Computed values

formula & symmetry & theory & intensity reflection coefficient at 450 nm [%] & intensity reflection coefficient at 550 nm [%] & intensity reflection coefficient at 633 nm [%] & intensity reflection coefficient at 650 nm [%] \\
\hline
Pt$_{7}$SnSi$_{2}$ & No. 139 & r²SCAN & 54 & 58 & 57 & 57 \\
Sr$_{2}$Au$_{6}$ZnGe & No. 12 & r²SCAN & 60 & 60 & 66 & 67 \\
ω-Fe & P6/mmm & r²SCAN & 57 & 55 & 56 & 55 \\
YCu2B2C & I4/mmm & r²SCAN & 38 & 39 & 43 & 43 \\